Computed values

bare bixbyite In2O3(111), C atom (in C2H5S; bonded to 3 H and C) of reacted EtSH (split into C2H5S (on In) and H (on O)), coverage 0.56 per nm² by PBEsol ΔSCF on r2SCAN+rVV10 geometries (remark: its lab check passed, but had no case like this; other products may be lower) → C 1s XPS peak position on a binding-energy scale zeroed at the adsorbate-free surface's vacuum level and calibrated with one measured line 290.10 eV
Pca2_1 HfO₂ (001) slab in vacuum (6 cation layers), polar axis c, 1×2 cell, with 2 × (OH⁻ added on the positive face and H⁺ added on the negative face), doped with 2 Sm for Hf and 1 O vacancy per 52 Å² cell, dopants in the outermost cation layer at the polarization's positive face by r2SCAN+rVV10 (remark: not checked against measurements; includes a lasting rearrangement of the host; sensitive to the arrangement of H) → dopant-induced shift in the vacuum-level step ΔE_vac (P+ surface minus P− surface) -0.31 eV